{"compound": "iron(II) fluoride", "space_group": "Pbcn, orthorhombic", "method": "PBEsol", "remark": "not the ground state", "net magnetic moment [μB per atom]": 1.33, "experimental value": "FeF2 (amorphous): saturation moment per atom = 1.3 μB (film, approximate; saturated at high field, below 21 K, magnetization)"}
{"compound": "Co1 Fe1 Ni4", "space_group": "Pmm2, orthorhombic", "method": "HISS", "net magnetic moment [μB per atom]": 1.35}
{"compound": "ordered MnCo2Si0.5Ge0.5", "space_group": "P4/mmm, tetragonal", "method": "WC", "net magnetic moment [μB per atom]": 1.25}
{"compound": "Ni4 O5 Zn1", "space_group": "C2/m, monoclinic", "system": "(100) facet, 4.3-Å-thick slab", "method": "HISS", "remark": "not the ground state", "net magnetic moment [μB per atom]": 0.40}
{"compound": "Co4NiAl3", "space_group": "Cmmm", "method": "LDA", "net magnetic moment [μB per atom]": 0.17}
{"compound": "Bi1 N1 Pr2", "space_group": "P4/nmm, tetragonal", "method": "HSE06", "net magnetic moment [μB per atom]": 1.00}
{"compound": "Mn1 Rh1 Te1", "space_group": "F-43m, cubic", "system": "(110) facet, 8.6-Å-thick slab", "method": "HSE06", "net magnetic moment [μB per atom]": 1.37}
{"compound": "RuCoNiAl", "system": "(100) film, about 7 Å thick", "method": "HSE06", "net magnetic moment [μB per atom]": 0.91}
{"compound": "Fe4 Ge2 Y1", "system": "film with its surfaces parallel to the (100) planes, about 7 Å thick, with tin in place of the outermost germanium", "method": "PBEsol", "net magnetic moment [μB per atom]": 0.70}
{"compound": "Ba1 Mn1 O6 Pt1", "space_group": "P312, trigonal", "method": "PBEsol", "net magnetic moment [μB per atom]": 0.11}
{"compound": "Ba2LaRhO6", "space_group": "Fm-3m", "method": "HSE06", "net magnetic moment [μB per atom]": 0.20}
{"compound": "Co3 Fe2 Mn1", "space_group": "Cmmm, orthorhombic", "method": "HSE06", "net magnetic moment [μB per atom]": 2.60}
{"compound": "Mg3MnO4", "space_group": "I4/mmm", "system": "(100) surface, 8.5 Å film", "method": "r2SCAN", "remark": "not the ground state", "net magnetic moment [μB per atom]": 0.62}
{"compound": "Mn1 Ni1 Pd6 S8", "space_group": "P2/m, monoclinic", "method": "HSE06", "net magnetic moment [μB per atom]": 0.30}
{"compound": "In5 La1 Mn1", "space_group": "P4/mmm, tetragonal", "method": "LDA", "net magnetic moment [μB per atom]": 0.36}
{"compound": "Co2 Ir3 Ru2", "space_group": "C2/m, monoclinic", "method": "vdW-DF2", "net magnetic moment [μB per atom]": 0.38}